Calculated properties

BaRu2Sn in R-3m by DFT-PBEsol => density of electronic states g(E) within roughly 0.2 eV on either side of the Fermi level 0.961 states/eV per atom, average Fermi velocity 2.453 10⁵ m/s, spin polarization near the Fermi level -7.61 %, Hill-averaged shear modulus G_H 27.21 GPa, modulus of elasticity (Hill average) 73.37 GPa, stiffness matrix element C11 202.1 GPa